- CaSO4 (I41/amd): HSE06 computed minimum direct band gap 8.03 eV, computed E_g (with SOC) 8.03 eV